Within r2SCAN + defect scattering theory, oxygen at an interstitial site adjacent to an aluminum vacancy defect in Cu2Al3 (space group P-3m1) (Al vacancy on the 2d site) (remark: not checked against measurements; only metastable, as the same atoms are lower as a pair) is found to have a Δρ_0,avg/c in the dilute limit of 32.3 μΩ cm per at.%, an a-axis residual resistivity per atomic percent in the dilute limit of 30.0 μΩ cm per at.% and a specific residual resistivity along the c axis (dilute limit) of 36.8 μΩ cm per at.%.
Within RPBE on r2SCAN geometries, Re migration by the vacancy mechanism in TiB2 (space group P6/mmm) (on Ti's site, paired with a vacancy of Ti) (remark: not checked against measurements; may not be converged with the cell's size) is found to have a binding energy of the solute–vacancy pair (positive values mean binding) of 0.77 eV.
Within r2SCAN ΔSCF on r2SCAN+rVV10 geometries, a C atom (bonded to O and Cr, and to O of the surface) of intact adsorbed Cr(CO)6 on HfO2(-111) (monoclinic, hydroxylated, 2.3 terminal OH nm⁻² + 2.3 bridging OH nm⁻²) (θ = 0.76 nm⁻²) (remark: not checked against measurements; a bond of the surface opens) is found to have an initial-state contribution to the C 1s core-level shift relative to C bonded to O and Cr in gaseous Cr(CO)6 of 0.23 eV.
Within RPBE, C diffusion along the Σ19 (116)[1-10] symmetric tilt grain boundary in bcc Mo (remark: the same calculation in r2SCAN missed its lab check) is found to have an energy change on segregation from the lowest-energy site in bulk Mo (negative if energetically favourable) of -2.24 eV.
Within DD-PBE0 on HSE06 geometries, zinc substituting for hafnium in ordered Hf0.5Zr0.5O2 (space group Pc) (polar orthorhombic phase, Hf and Zr in alternate (001) planes, charge -1, spin 1/2, about C1 symmetry, nucleus: O with 1 Hf at 2.00 Å, 1 Zr at 2.09 Å and 1 Zn at 2.16 Å, 2.68 Å from the atom with the most spin) (remark: this charge is never the stable one) is found to have an isotropic part of the ¹⁷O hyperfine tensor of -6.18 MHz, an A_dip(¹⁷O) (A∥ = A_iso + 2A_dip) of -7.34 MHz and a Voronoi spin population of the atom of 0.041 electrons.
An ordered monolayer of the silanetriol C6H3F5O3Si (O-H* + R-Si(OH)3 → O-Si(OH)2R* + H2O, R = pentafluorophenyl) on 4H-SiC(0001) with one OH on every top-layer Si atom (coverage 3.49 molecules nm⁻², 2 per surface cell) was studied in rev-vdW-DF2 (remark: this kind of calculation missed its lab check; on the hexagonally stacked one of this polytype's two terraces; such tilts were far too large; the silanes aren't cross-linked), where its avg. tail tilt vs. surface normal equals 33.5 °.
Zinc at an interstitial site in zinc-blende Si0.5Ge0.5 (an ordered alloy, charge +1, spin 1/2, about Td symmetry, nucleus: Ge with 4 Si at 2.40 Å, 4.81 Å from the atom with the most spin, mean of 4 alike) was studied in DD-PBE0 on HSE06 geometries (remark: the isotropic part lacks core polarization), where its ⁷³Ge isotropic HF parameter a equals -3.79 MHz and its b(⁷³Ge) (hyperfine tensor with A∥ = a + 2b) equals -0.06 MHz.
a free-standing (100) film of 6 cation layers cut from polar orthorhombic (Pca21) ZrO2 (polar axis c, 1×2 cell, bare, doped with 1 Be for Zr and 1 O vacancy per 51 Å² cell, dopants in the middle layers) was studied in LDA on r2SCAN+rVV10 geometries (remark: not checked against measurements; the doped film is only metastable; includes a rearrangement of a face), where its dopant solution energy per Be atom, wurtzite BeO consumed and monoclinic ZrO2 released equals 2.290 eV per Be and its doping-induced change in vacuum-level offset (absolute value) equals 0.19 eV.
Platinum substituting for gallium in zinc-blende GaAs (space group F-43m) (charge -2, spin 1/2, about Cs symmetry, nucleus: As with 3 Ga at 2.40 to 2.43 Å and 1 Pt at 2.41 Å, 2.41 Å from the atom with the most spin, mean of 2 alike) was studied in PBEsol on HSE06 geometries (remark: the isotropic part lacks core polarization; in a test radical the isotropic part was over 25% off the all-electron value), where its ⁷⁵As isotropic hfcc equals 34.9 MHz and its ⁷⁵As dipolar hyperfine coupling A_dip (A∥ = A_iso + 2A_dip) equals 13.3 MHz.
a vacancy of In beside an adatom of H in free-standing monolayer InSe was studied in HSE06 hybrid DFT (remark: not checked against measurements), where its neutral defect formation energy referenced to H2 gas and solid In equals 2.08 eV.
Within ωB97M-V/SMD//B3LYP-D4, Si–O scission (cluster: Si(CH3)2(OH)-OSi(OH)3, model for: low-k OSG, etchant: aq. H2F3⁻) (1 M etchant, 3 more waters treated explicitly, associative channel, distinct from the lowest-lying path found) (remark: this method missed its lab check) is found to have an overall free-energy barrier ΔG‡ (25 °C, largest climb from the reactants or any earlier minimum) of 69.3 kJ mol⁻¹.
the cleavage of the Si–Si bond in the Si cluster model Si(OH)3-SiH(SiH3)2 by aqueous OH⁻ (3 additional explicit H₂O, etchant at 1 mol L⁻¹, associative reaction path) was studied in PBE0-D3(BJ)/SMD//B3LYP-D4 (remark: this method missed its lab check; in ωB97M-V/SMD it lies below a neighboring minimum, so is no barrier from that side), where its Gibbs energy change from the separated reactants to transition state 2 (Si–Si bond scission) at 25 °C equals 13.1 kJ mol⁻¹.
Si-O acid hydrolysis of Si(OH)3-OH by H3O⁺(aq) (no further explicit waters, etchant at 1 mol/L, associative path) was studied in B3LYP-D4/C-PCM (remark: this method missed its lab check; with so few waters the barrier may be far off), where its increase in Gibbs energy at 25 °C across the pair of points setting the barrier in ωB97M-V equals 52.6 kJ mol⁻¹.
Within r2SCAN+rVV10, the polar Pca2₁ phase of ZrO2 with 6.25 cat.% Sr and 12.5 cat.% Ta (fully relaxed Zr26Ta4Sr2O64 supercell, one special quasi-random structure) is found to have an effective coordination number of Ta of 6.4, a mean bond length at Ta sites of 2.039 Å, an effective coordination number of Zr of 6.6, a mean bond length at Zr sites of 2.142 Å, an effective coordination number of Sr of 6.9 and a mean bond length at Sr sites of 2.398 Å.
the reaction Ni(dmap)2* → Ni(dmap)* + dmap* on Ni/Si-terminated NiSi(111) precovered with 2.6 N(CH3)2 per nm² (1.54 nm² cell, dmap: 1-dimethylamino-2-propoxide) was studied in harmonic transition-state theory on optB88-vdW//rev-vdW-DF2 (remark: the same calculation in rev-vdW-DF2 missed its lab check on clean surfaces' barriers; the layer rearranges into a higher form than its reference, and a lower one may exist; may be too fast, as any rise to the separated fragments isn't counted), where its log10 k_f(200 °C) in s⁻¹ equals 11.1, its log10 k_f(300 °C) in s⁻¹ equals 11.3 and its log10 k_f(400 °C) in s⁻¹ equals 11.5.
An O atom (bonded to 4 In; 2.60 Å from the defect) at an O vacancy with one H 3.2 Å away (charge -1; as H on metal; the missing O was bonded to 4 In; the metals nearest to the vacant site are In at 1.8 Å, In at 1.8 Å, In at 2.4 Å, In at 3.8 Å and In at 3.8 Å) in amorphous In-Ga mixed oxide with a molar In-to-Ga ratio of 3:1 was studied in HSE06 on r2SCAN geometries (remark: such values missed their lab check; a learned potential made the glass; metals trap two of the electrons, and in HSE06 such forms are almost never as stable as charge +1), where its ¹⁷O QCC (C_Q) equals -1.80 MHz.